Formula; Space group; Method; Result
Cr₂Rb₂GeSe₆; C2/m; r2SCAN+rVV10; "mean Rb Bader volume 28.2 Å^3; mean Cr Bader volume 10.7 Å^3; mean Ge Bader volume 13.1 Å^3; mean Se Bader volume 31.3 Å^3"
Na6Ni3MnSb2O12; P2; r2SCAN+U; "mean Na Bader volume 7.7 Å^3; mean Ni Bader volume 9.3 Å^3; mean Mn Bader volume 9.8 Å^3; mean Sb Bader volume 9.1 Å^3; mean O Bader volume 13.6 Å^3"
IrCr₃Hf₂; P6₃/mmc; r²SCAN; "mean Hf Bader volume 14.5 Å^3; mean Cr Bader volume 13.9 Å^3; mean Ir Bader volume 24.0 Å^3"
MgYLa₂Te₅; Cmc2₁; r2SCAN+rVV10; "mean La Bader volume 24.4 Å^3; mean Y Bader volume 16.6 Å^3; mean Mg Bader volume 6.8 Å^3; mean Te Bader volume 42.3 Å^3"